Computed values

## ordered ZnSe0.5S0.5 (#115)
CHGNet 0.3.0 (machine-learned potential) results
remark: without LO-TO splitting
highest phonon wavenumber at q = 0 (without LO–TO splitting): 250 cm^-1

## CdHgSeTe (P3m1)
hybrid DFT (HSE06) results
theoretical band gap Eg: 0.31 eV